First-principles data

compound; space group; method; result
ReIrPt2; P63/mmc; r2SCAN meta-GGA; net magnetic moment 0.00 μB per atom
homoepitaxial Rh(100) film grown at 750 K and 10 ML/s; -; DFT (PBE); "terrace barrier 0.912 eV; descent barrier 1.21 eV"
Mo2Ag3O8; P-1; r2SCAN meta-GGA; formation energy -1.37 eV per atom
Ag(100)|NiO|NiO; -; r2SCAN; "work function 3.72 eV; ordering energy 92.5 meV; film's stress 5.05 N/m; work of separation 0.948 J/m²"